formula & space group & system & theory & remark & ⁴⁵Sc isotropic hfc constant [MHz] & axial ⁴⁵Sc HFC parameter b (A∥ = A_iso + 2b) [MHz] \\
\hline
4H-carborundum & - & Ga_Si–Sc_Si complex, 4H polytype, charge -1, spin 1/2, on the hexagonal site of Si and the quasi-cubic site of Si, about Cs symmetry, nucleus: Sc with 4 C at 2.10 to 2.17 Å, part of the defect, 2.12 Å from the atom with the most spin & r2SCAN on HSE06 geometries & transition-metal guests' couplings missed their lab check & 59.6 & 31.7 \\
HfO2 & Pca21 & Sc on Hf's site next to a vacancy of O, charge +2, spin 1/2, on the O site with 3 Hf at a mean 2.10 Å, about C1 symmetry, nucleus: Sc with 6 O at 2.05 to 2.26 Å, part of the defect, 2.26 Å from the atom with the most spin & PBEsol on HSE06 geometries & transition-metal guests' couplings missed their lab check; the electron may be partly the host's own & -6.13 & 1.04 \\